DFT results

vdW-DF-cx predicts that BaSiF6 (space group Fm-3m) (+4.5% biaxial strain in the (001) plane, other dimensions held) has an E(ε) − E(0) of 27.72 meV per atom and an average in-plane stress (tensile positive) of 4.181 GPa.
GGA-PBEsol predicts that Ga₃PAs₂ (space group P3m1) (uniaxially strained by +1.5% along [0001]) has an E(ε) − E(0) of 1.913 meV per atom and a uniaxial tensile stress (negative in compression) of 2.079 GPa.
optPBE-vdW predicts that MgZn₂Se₃ (space group I4̄m2) (-2% isotropic strain within the (001) plane) has an E(ε) − E(0) of 4.046 meV per atom and an average in-plane stress (tensile positive) of -1.283 GPa.
PET-MAD-S 1.6 (machine-learned potential) gives W₃VCN (space group Imm2) (+1.5% isotropic strain within the (010) plane) an E(ε) − E(0) of 9.824 meV per atom and an average in-plane stress (tensile positive) of 8.509 GPa.
rigid-ion Morse (force field) gives BaSr3O4 (space group Pm-3m) (+2% biaxial strain in the (001) plane, other dimensions held) an E(ε) − E(0) of 7.507 meV per atom and an average in-plane stress (tensile positive) of 3.132 GPa.
r²SCAN gives tetragonal barium peroxide (space group I4/mmm) ([001], [110] shear strain component = +2.4%) an E(ε) − E(0) of 0.929 meV per atom and a tangential stress of 0.750 GPa.
r²SCAN gives NbAsP (space group C2/m) (+3.6% shear strain between [001] and [010]) an E(ε) − E(0) of 7.394 meV per atom and a tangential stress of 3.832 GPa.
PET-MAD-S 1.6 (machine-learned potential) predicts that Ga3AlP4 (space group R3m) (-2.4% uniaxial strain along [0001], other dimensions held) has an E(ε) − E(0) of 6.078 meV per atom and a uniaxial tensile stress (negative in compression) of -4.123 GPa.
SevenNet-0 (machine-learned potential) gives VFeSb (space group P6₃/mmc) (uniaxially strained by +3% along [11̄00]) (remark: doubtful: the cells may differ in a second way, such as a distortion that only some of them made, so their differences needn't come from the stated change) an E(ε) − E(0) of -13.54 meV per atom and a uniaxial tensile stress (negative in compression) of -5.782 GPa.
r²SCAN gives Mg3BN3 (space group P4/mmm) (+1.5% biaxial strain in the (001) plane) an E(ε) − E(0) of 4.130 meV per atom and an average in-plane stress (tensile positive) of 4.008 GPa.
PET-OMat-S (machine-learned potential) gives Mo₂WRu₃Ni₆ (space group C2/m) (-1.2% isotropic strain within the (001) plane) an E(ε) − E(0) of 5.632 meV per atom and an average in-plane stress (tensile positive) of -6.064 GPa.
PET-MAD-S 1.6 (machine-learned potential) gives 2H-silicon carbide (uniaxially strained by +0.5% along [112̄0]) an E(ε) − E(0) of 0.330 meV per atom and a uniaxial tensile stress (negative in compression) of 2.094 GPa.
PET-OMat-S (machine-learned potential) predicts that InAlN2 (space group P3m1) (+1.5% uniaxial strain along [0001]) has an E(ε) − E(0) of 2.283 meV per atom and a uniaxial tensile stress (negative in compression) of 3.784 GPa.
HSE gives Hf₃Fe₂Ni (space group P4/mmm) (+3% [100] uniaxial strain, lateral dimensions fixed) (remark: doubtful) an E(ε) − E(0) of 11.86 meV per atom.
rVV10 predicts that CoAsO₄ (space group C2/m) (-1.2% isotropic strain within the (100) plane) has an E(ε) − E(0) of 4.490 meV per atom and an average in-plane stress (tensile positive) of -5.699 GPa.
WC gives LiHg2BSe4 (space group I-4) (-1.5% biaxial strain in the (001) plane) an E(ε) − E(0) of 2.305 meV per atom and an average in-plane stress (tensile positive) of -1.031 GPa.
GAM predicts that gamma-magnesium orthosilicate (uniaxially strained by -1.5% along [111]) has an E(ε) − E(0) of 2.393 meV per atom and a uniaxial tensile stress (negative in compression) of -4.803 GPa.
GGA-PBEsol gives TiIrZnAl (space group F4̄3m) (uniaxially strained by -2% along [111]) an E(ε) − E(0) of 5.841 meV per atom and a uniaxial tensile stress (negative in compression) of -6.494 GPa.
PET-MAD-S 1.6 (machine-learned potential) predicts that calcium orthostannate (space group Pbam) (+3% isotropic strain within the (001) plane) has an E(ε) − E(0) of 17.96 meV per atom and an average in-plane stress (tensile positive) of 7.095 GPa.
r2SCAN+D3(BJ)+SOC predicts that Na4RaP2 (space group R-3m) (-3% uniaxial strain along [1-100]) has an E(ε) − E(0) of 4.836 meV per atom and a uniaxial tensile stress (negative in compression) of -2.070 GPa.
GFN1-xTB (tight binding) gives CoNi₃Si₈ (space group Pm3̄m) (uniaxially strained by -0.75% along [110]) an E(ε) − E(0) of 0.152 meV per atom and a uniaxial tensile stress (negative in compression) of -0.498 GPa.
vdW-DF predicts that HgPtCl₆ (space group C2/m) (uniaxially strained by +3% along [001]) has an E(ε) − E(0) of 1.726 meV per atom and a uniaxial tensile stress (negative in compression) of 0.661 GPa.
DFT-LDA predicts that ZrP₂O₆F₂ (space group P3̄m1) (+1% isotropic strain within the (0001) plane) has an E(ε) − E(0) of 1.570 meV per atom and an average in-plane stress (tensile positive) of 1.871 GPa.
PET-OMAD-S (machine-learned potential) gives B₂NP (space group Pmc2₁) ((100) plane strained biaxially by -3.6%, remaining dimensions unchanged) an E(ε) − E(0) of 49.11 meV per atom and an average in-plane stress (tensile positive) of -27.11 GPa.
GGA-PBEsol predicts that BeMg3SeTeS2 (space group Cm) (+0.8% uniaxial strain along [010]) has an E(ε) − E(0) of 0.248 meV per atom and a uniaxial tensile stress (negative in compression) of 0.425 GPa.
PET-OMat-S (machine-learned potential) predicts that hcp Fe (space group P63/mmc) (+1.5% biaxial strain in the (11-20) plane, other dimensions held) has an E(ε) − E(0) of 5.671 meV per atom and an average in-plane stress (tensile positive) of 5.251 GPa.
GGA-PBEsol predicts that Ga₂BP₃ (space group Cmc2₁) (uniaxially strained by -0.75% along [010]) has an E(ε) − E(0) of 0.577 meV per atom and a uniaxial tensile stress (negative in compression) of -1.473 GPa.
PET-OMat-S (machine-learned potential) gives wolframite-type nickel molybdate (uniaxially strained by -2.4% along [100]) (remark: not the ground state) an E(ε) − E(0) of 2.984 meV per atom and a uniaxial tensile stress (negative in compression) of -3.636 GPa.
EAM (force field) gives TaPd2Ni (space group P4/mmm) (-2.4% biaxial strain in the (001) plane) (remark: doubtful: it relaxed to a cell whose proportions differ from the given one's by over 8%) an E(ε) − E(0) of 18.05 meV per atom and an average in-plane stress (tensile positive) of -8.684 GPa.
DFT-LDA predicts that niobium (space group Fddd) (+1.5% isotropic strain within the (010) plane) (remark: doubtful) has an E(ε) − E(0) of 3.969 meV per atom.
r2SCAN+D3(BJ)-ATM gives Y2In2Se5S (space group Cm) (-4.5% uniaxial strain along [001]) an E(ε) − E(0) of 10.22 meV per atom and a uniaxial tensile stress (negative in compression) of -2.357 GPa.
r2SCAN+D3(BJ) gives MgAu2F8 (space group C2/m) (-3% biaxial strain in the (001) plane) an E(ε) − E(0) of 12.22 meV per atom and an average in-plane stress (tensile positive) of -5.147 GPa.